{"compound": "Pb(IO3)2", "space_group": "Pbcn", "method": "r2SCAN+rVV10", "hole effective mass along c [m₀]": 1.4, "b-axis hole effective mass [m₀]": 3.1, "effective mass of holes in the a direction [m₀]": 5.7}
{"compound": "tetragonal InHgLiF6", "space_group": "P4_2nm, #102", "method": "r²SCAN", "valence-band hole effective mass within the ab plane [m₀]": 1.6}
{"compound": "orthorhombic ZrAg2Rb2Se4", "space_group": "C222, #21", "method": "r2SCAN+rVV10", "b-axis hole effective mass [m₀]": 0.95, "hole effective mass along c [m₀]": 1.0, "effective mass of holes in the a direction [m₀]": 1.0}
{"compound": "triclinic C12H14Cl2N2OS", "space_group": "P-1, #2", "method": "r2SCAN+rVV10", "hole effective mass at 6° from the a axis [m₀]": 5.5, "hole mass along an axis tilted 10° from [1−1−1] [m₀]": 32, "hole mass along an axis tilted 3° from [01−1] [m₀]": 40}
{"compound": "triclinic Rb4GeTcS6", "space_group": "P1, #1", "method": "r2SCAN+rVV10", "hole mass along an axis tilted 2° from [1−10] [m₀]": 15}
{"compound": "TlHoCoCl6", "space_group": "P312", "method": "r2SCAN+U+rVV10", "valence-band hole effective mass within the ab plane [m₀]": 1.8, "hole effective mass along c [m₀]": 0.84}
{"compound": "triclinic HgC12N6H8Cl2", "space_group": "P-1, #2", "method": "r2SCAN+rVV10", "hole mass along an axis tilted 3° from [011] [m₀]": 0.82, "hole mass along an axis tilted 5° from [01−1] [m₀]": 5.8}
{"compound": "trigonal PuAl2Sr3O9", "space_group": "P-3m1, #164", "method": "r²SCAN", "valence-band hole effective mass within the ab plane [m₀]": 3.3, "hole effective mass along c [m₀]": 4.6}
{"compound": "trigonal MoPaBaO6", "space_group": "P-31c, #163", "method": "r²SCAN", "valence-band hole effective mass within the ab plane [m₀]": 29, "hole effective mass along c [m₀]": 14}
{"compound": "Ca5Ga2Sb6", "space_group": "Pbam", "method": "r2SCAN+rVV10", "hole effective mass along c [m₀]": 0.15, "b-axis hole effective mass [m₀]": 0.98, "effective mass of holes in the a direction [m₀]": 3.5}
{"compound": "monoclinic CaN", "space_group": "C2/m, #12", "method": "r²SCAN", "hole effective mass at 32° from the a axis [m₀]": 1.4, "hole effective mass at 32 degrees from the direction perpendicular to the ab plane [m₀]": 1.6, "b-axis hole effective mass [m₀]": 2.6}
{"compound": "Ba3Zn6Si4TeO20", "space_group": "C2/m", "method": "r²SCAN", "hole effective mass along c [m₀]": 2.4, "mh* normal to the bc plane [m₀]": 7.8, "b-axis hole effective mass [m₀]": 12}
{"compound": "monoclinic C10H4Cl4N2O2", "space_group": "C2/c, #15", "method": "r2SCAN+rVV10", "hole effective mass along c [m₀]": 1.4, "b-axis hole effective mass [m₀]": 14}
{"compound": "orthorhombic NpPa3N7", "space_group": "Cmcm, #63", "method": "r²SCAN", "hole effective mass along c [m₀]": 10}
{"compound": "triclinic IO3", "space_group": "P-1, #2", "method": "r2SCAN+rVV10", "hole mass along an axis tilted 14° from [10−1] [m₀]": 2.3, "mh* (18° from b) [m₀]": 7.2, "hole mass along an axis tilted 24° from [111] [m₀]": 15}
{"compound": "rhombohedral TcCu2Br6", "space_group": "R-3, #148", "method": "r2SCAN+rVV10", "valence-band hole effective mass within the ab plane [m₀]": 2.0, "hole effective mass along c [m₀]": 25}
{"compound": "C11H7Cl2NS", "space_group": "P21", "method": "r2SCAN+rVV10", "b-axis hole effective mass [m₀]": 2.8, "hole effective mass at 6 degrees from the direction perpendicular to the bc plane [m₀]": 21}
{"compound": "monoclinic GaRb3F6", "space_group": "P2_1/c, #14", "method": "r²SCAN", "b-axis hole effective mass [m₀]": 39}
{"compound": "monoclinic V2PaTl3Se6", "space_group": "C2/m, #12", "method": "r2SCAN+rVV10", "effective hole mass along the ab-plane normal [m₀]": 5.2, "b-axis hole effective mass [m₀]": 8.5, "effective mass of holes in the a direction [m₀]": 18}
{"compound": "Na2CdThS4", "space_group": "P2/m", "method": "r²SCAN", "hole mass along an axis tilted 6° from [101] [m₀]": 0.66, "b-axis hole effective mass [m₀]": 1.3, "hole mass along an axis tilted 4° from [10−1] [m₀]": 2.7}
{"compound": "WO3", "space_group": "P21/c", "method": "r²SCAN", "hole effective mass at 2 degrees from the direction perpendicular to the bc plane [m₀]": 0.99, "hole effective mass at 2° from the c axis [m₀]": 1.4}
{"compound": "monoclinic TiCuNaSe3", "space_group": "P2_1/m, #11", "method": "r²SCAN", "b-axis hole effective mass [m₀]": 0.33, "hole mass along an axis tilted 2° from [101] [m₀]": 1.6, "hole mass along an axis tilted 10° from [10−1] [m₀]": 32}
{"compound": "rhombohedral Cu2TeBr6", "space_group": "R-3, #148", "method": "r2SCAN+rVV10", "valence-band hole effective mass within the ab plane [m₀]": 3.4, "hole effective mass along c [m₀]": 7.2}
{"compound": "defect chalcopyrite Ga2ZnTe4", "method": "r2SCAN+rVV10", "valence-band hole effective mass within the ab plane [m₀]": 0.48, "hole effective mass along c [m₀]": 0.54}